Simulation summary

Task: estimate the MACE-MPA-0 (machine-learned potential) result for lead scandium niobate (Pb₂ScNbO₆) [P4/mmm, #123] (remark: without LO-TO splitting).
Answer: top zone-centre optical mode 715 1/cm